Simulation summary

| Formula | Space group | System | Method | Remark | Result | measured |
|---|---|---|---|---|---|---|
| cubic Sn3SiC4 | P-43m | +0.5% isotropic strain within the (001) plane | MS2 | doubtful: the k-points may have missed a band edge, or a crossing of bands | electron effective mass 0.42 m_e | - |
| trigonal Cd2SeTe | P3m1 | - | GGA-PBEsol | - | lowest optical phonon at the zone centre (negative if imaginary) 31.33 cm⁻¹ | - |
| tetragonal InSe | I4/mcm | [001] axis strained by -3%, remaining dimensions unchanged | GGA-PBEsol | - | energy relative to the unstrained cell 6.135 meV/atom; uniaxial stress, positive in tension -2.514 GPa | - |
| NaFeF3 | Cmcm | spins alternating (110) planes | GGA-PBE | - | density 3.647 g/cm³; mean distance to the nearest neighbour 2.138 Å | - |
| monoclinic Al6N5As | Cm | - | r²SCAN | - | theoretical band gap 0.29 eV | - |
| YAgOSe | I41md | - | GGA-PBEsol | - | formation energy -1.51 eV/atom | - |
| orthorhombic TiSnO4 | Pnc2 | - | GGA-PBE | - | lowest optical phonon at the zone centre (negative if imaginary) 143.1 cm⁻¹; mean electronic relative permittivity 5.592; long-wavelength refractive index (mean over directions) 2.365 | - |
| Ga3As2Sb | I-4m2 | on the lattice of Al3As2Sb | HSE03 | - | theoretical smallest direct gap 0.633 eV | - |
| tetragonal NiO | P4/nmm | - | r²SCAN | - | density of states within about 0.4 eV of the Fermi level 0.523 states/eV per atom; spin polarisation near the Fermi level -7.61 %; largest spin moment on one atom 0.880 μB | NiO (rock salt, Fm-3m): ordered moment = 2 μB (for Ni) |
| monoclinic Co4NiSi10 | C2/m | - | optB88-vdW | - | density of states within about 0.4 eV of the Fermi level 0.290 states/eV per atom | - |
| rhombohedral Hf2Mo2C3 | R3m | +3% isotropic strain within the (11-20) plane | PET-MAD-S 1.6 (machine-learned potential) | - | energy relative to the unstrained cell 29.02 meV/atom; mean in-plane stress, positive in tension 11.97 GPa | - |
| Cd2SSe | P4/mmm | started as P4/mmm | PW91+SOC | doubtful | density of states within about 0.2 eV of the Fermi level 0.104 states/eV per atom | - |
| FeF2 | P42/mnm | - | r²SCAN | - | transverse speed of sound in a polycrystal 2.831 km/s; elastic Debye temperature 414.7 K | Debye temperature = 298 K |
| orthorhombic CoVAs2 | Pmn2_1 | - | GGA-PBE | doubtful: it includes the strain energy of another functional's geometry | formation energy -0.30 eV/atom | - |
| trigonal CuSnPbBr6 | P312 | 8 GPa | r²SCAN | - | density of states within about 0.2 eV of the Fermi level 0.216 states/eV per atom | - |
| hexagonal Cd3SeTe2 | P6_3mc | - | r²SCAN | doubtful: it includes the strain energy of another functional's geometry | formation energy -0.60 eV/atom | - |